With DD-RSH-CAM, we obtain for Ge_S in cubic ordered ZnSe0.25S0.75 (space group P-43m, #215) (chemically ordered alloy) (remark: a further charge may be stable) a most positive thermodynamically stable charge state of 4 e and a lowest stable charge state q of -2 e.

Calculations on the non-polar Pbcn phase of ZrO2 with 12.5% of the cations replaced by Sc and 6.25% by W (unstressed, disorder represented by a single Zr26Sc4W2O64 quasirandom cell) with HSE06 on r2SCAN+rVV10 geometries (remark: not checked against measurements) yield a HOMO offset relative to the polar orthorhombic Pca2_1 phase, with levels aligned at the anions of -0.29 eV and a conduction band minimum relative to that of the polar Pca21 phase (aligned at the anions) of 0.27 eV.

Calculations on SiH2I2 adsorbed on Si-terminated IrSi(011) (axes b < a < c) precovered with 2.5 CH2CHCH2 per nm² (1.57 nm² cell) with optB88-vdW//rev-vdW-DF2 (remark: the same calculation in rev-vdW-DF2 missed its lab check on clean surfaces; it may split as it lands; an adsorbed state may be short-lived; it binds differently on the clean surface) yield a change in adsorption energy relative to the clean surface (positive = weaker binding) of 0.19 eV.

With r2SCAN, we obtain for an O atom (bonded to 1 In and 2 Ga; to 2 In and 2 Ga without the defect; 2.29 Å from the defect) at interstitial H (charge -1; as a hydroxyl; nearest metals In at 2.4 Å, Ga at 2.5 Å, In at 2.8 Å, In at 2.8 Å and In at 3.2 Å) in a-InGaZnO (In:Ga:Zn = 2:1:1) (remark: not checked against measurements; a learned potential made the glass; it may ionize in a larger cell; metals trap two of the electrons, and in HSE06 such forms are almost never as stable as charge +1; includes a lasting rearrangement of the glass; without the cell's charged background, about 0.2 eV higher per unit of positive charge; with the core hole its sign may differ) an initial-state O 1s binding energy relative to the average for oxygen in the defect-free film of -0.01 eV and an initial-state chemical shift of the O 1s XPS binding energy from the same atom's defect-free value of -0.43 eV.

With HSE06-D3(BJ)//r2SCAN+rVV10, we obtain for the reaction O-H* + InCp → O-In* + CpH (first ligand exchange) on hydroxylated rutile SnO2(110) with 4.7 terminal OH and 4.7 bridging OH per nm² (1.29 nm² supercell) (remark: not checked against measurements; a bond of the adsorbed molecule has already changed; its electronic state is in doubt; sensitive to the slab's thickness) a binding energy before reaction (negative if bound) of -0.98 eV.

Calculations on O vacancy with added Cl near the amorphous HfO2/amorphous InGaZnO4 interface (0.0 Å from interface 1 on the amorphous HfO2 side) with HSE06 (remark: one site in one model; includes a wider rearrangement of the stack; a lower structure may be missing; not checked against measurements) yield a passivation reaction energy referenced to Cl2 molecules, with the Fermi level at mid-gap of amorphous InGaZnO4 (negative = exothermic) of -0.92 eV and a ΔE of the reaction defect + HCl → passivated defect + 1/2 H2 at EF = midgap of amorphous InGaZnO4 (ΔE < 0 exothermic) of 0.06 eV.

Calculations on interstitial Cl in amorphous In-Ga oxide (In:Ga = 1:2) with HISS (remark: a learned potential made the glass; not checked against measurements; a lower hop is often missed; one hop doesn't show how mobile it is) yield a standard deviation across sites of the lowest single-hop activation energy of Cl, charge -1 of 0.58 eV.

With r2SCAN on HSE06 geometries, we obtain for the Sr_Hf-Sr_Hf associate in orthorhombic hafnium oxide (space group Pca2_1, #29) (charge -1, spin 1/2, about C1 symmetry, nucleus: Hf with 7 O at 2.01 to 2.29 Å, 2.09 Å from the atom with the most spin) (remark: the electron may be partly the host's own; the isotropic part lacks core polarization) an isotropic component of the ¹⁷⁷Hf hyperfine tensor of -21.6 MHz and an axial part (A∥ − A_iso)/2 of the ¹⁷⁷Hf hyperfine tensor of -0.82 MHz.

With PBEsol on HSE06 geometries, we obtain for the Sc_Ga-Mn_Ga associate in gallium nitride (charge 0, spin 2, about Cs symmetry, nucleus: Ga with 4 N at 1.94 to 1.96 Å, 3.12 Å from the atom with the most spin, mean of 2 alike) (remark: the isotropic part lacks core polarization) an isotropic hyperfine parameter a(⁶⁹Ga) of 13.2 MHz and a dipolar hyperfine coupling T(⁶⁹Ga) (A∥ = A_iso + 2T) of 0.81 MHz.

Calculations on the reaction 2 MoOCl4(g) + 8/7 (CH3)2NNH2(g) → Mo2N(s) + 6/7 CO2(g) + 8/7 HCN(g) + 2/7 CO(g) + 1/14 N2(g) + 8 HCl(g) with r2SCAN+rVV10//rev-vdW-DF2 (remark: this method missed its lab check, putting depositions too far uphill) yield a ΔE_elec of reaction of 4.08 eV, a Gibbs reaction energy at 200 °C, all gases at 1 bar each of -1.58 eV, a Gibbs reaction energy at 300 °C, all gases at 1 bar each of -2.57 eV and a Gibbs reaction energy at 400 °C, all gases at 1 bar each of -3.56 eV.

Calculations on dissolved Be in ScAl (space group Pm-3m) (rich limits set by the pure elements or spontaneous vacancies, ignoring other compounds) with PBEsol on r2SCAN geometries (remark: the same calculation in r2SCAN missed its lab check; this route is in doubt) yield an equilibrium activation energy for diffusion by the Al vacancy mechanism, relative to its most stable site (Sc-rich limit) of 3.23 eV and an equilibrium activation energy for diffusion by the Al vacancy mechanism, relative to its most stable site (Al-rich limit) of 4.19 eV.

Calculations on Mn on Al's site in wurtzite AlN (space group P63mc) (net spin 4 μB at charge 0 and 5 μB at charge -1) with HSE06 (remark: such values missed their lab check) yield a luminescence band width at 0 K for capture of an electron by the defect with charge 0 of 0.61 eV and a FWHM at 0 K of the luminescence from hole capture by a centre of charge -1 of 0.55 eV.